Computed values

Task: estimate the r2SCAN meta-GGA result for Sn5Sr3 (space group No. 63).
Answer: ρ_calc 5.59 g/cm3, signed distance to the hull of all other phases (positive above) 13 meV per atom, crystal binding energy relative to isolated atoms 3.34 eV/atom and Fermi-level density of states 0.41 per eV per atom

Task: estimate the r2SCAN meta-GGA result for Au2Mn (space group No. 62).
Answer: Fermi-level density of states 0.358 per eV per atom